Simulation summary

* ordered GeS0.5Se0.5 [R3m], neutral vacant S site, 28-atom cell: DFT (LDA) average outward movement of the atoms coordinating the defect site -0.105 Å, maximum host-atom displacement 0.143 Å
* InGa3S4 [P3m1], neutral S vacancy (site 3 of 4), 32-atom cell: PBE+D3(BJ) average outward movement of the atoms coordinating the defect site -0.162 Å, maximum host-atom displacement 0.164 Å
* W3MoSe4Te4 [P3m1], neutral W vacancy (next to 6 Se), 36-atom cell: rev-vdW-DF2 average outward movement of the atoms coordinating the defect site 0.062 Å, maximum host-atom displacement 0.107 Å
* hP12-WB2, neutral vacant B site (site 3 of 3), 48-atom cell: DFT-PBEsol average outward movement of the atoms coordinating the defect site -0.088 Å, maximum host-atom displacement 0.088 Å
* W3MoS3Se5 [P3m1], neutral Se vacancy (site 5 of 5), 36-atom cell: PBE+D3(BJ) average outward movement of the atoms coordinating the defect site -0.059 Å, maximum host-atom displacement 0.068 Å
* ordered Sn0.25Si0.25Ge0.5 [I-42d], neutral Ge-on-Sn antisite, under -3% of biaxial strain in the (001) plane, 32-atom cell: DFT-PBEsol average outward movement of the atoms coordinating the defect site -0.118 Å, maximum host-atom displacement 0.120 Å
* GeSb2Se2Te2 [R3m], neutral Ge-on-Se antisite (next to 3 Sb), 28-atom cell: rev-vdW-DF2 average outward movement of the atoms coordinating the defect site -0.160 Å, maximum host-atom displacement 0.329 Å
* Cr2Se3 [R-3], neutral vacant Cr site (site 3 of 3), 30-atom cell: DFT-PBEsol average outward movement of the atoms coordinating the defect site -0.066 Å, maximum host-atom displacement 0.197 Å
* NdRh2Si2 [I4/mmm], neutral vacant Rh site, 25-atom cell: DFT-PBEsol average outward movement of the atoms coordinating the defect site -0.180 Å, maximum host-atom displacement 0.189 Å
* Cd6ZnS7 [P1], neutral vacant S site (site 6 of 7), 28-atom cell: DFT-PBEsol average outward movement of the atoms coordinating the defect site -0.303 Å, maximum host-atom displacement 0.639 Å
* TiTaAlC [P63mc], neutral vacant Ti site, 32-atom cell: DFT-PBE average outward movement of the atoms coordinating the defect site 0.069 Å, maximum host-atom displacement 0.071 Å
* PdPtGe [P1], neutral Pt-on-Pd antisite (site 3 of 3), 27-atom cell: DFT (r2SCAN) average outward movement of the atoms coordinating the defect site -0.005 Å, maximum host-atom displacement 0.046 Å
* stannite-type Cu2FeGeS4, neutral vacant Ge site, 32-atom cell: DFT-PBE (remark: not the ground state) average outward movement of the atoms coordinating the defect site 0.044 Å, maximum host-atom displacement 0.110 Å
* TiMoAl10 [P312], neutral vacant Al site (site 3 of 5), 36-atom cell: DFT-PBE average outward movement of the atoms coordinating the defect site -0.016 Å, maximum host-atom displacement 0.129 Å
* Y3Au2 [P4/mbm], neutral vacant Y site (14-fold site), 30-atom cell: DFT-PBEsol average outward movement of the atoms coordinating the defect site -0.043 Å, maximum host-atom displacement 0.221 Å
* ordered Si2.5Ge0.5N4 [Pm], neutral vacant N site (site 2 of 8), 28-atom cell: DFT (r2SCAN) average outward movement of the atoms coordinating the defect site -0.073 Å, maximum host-atom displacement 0.211 Å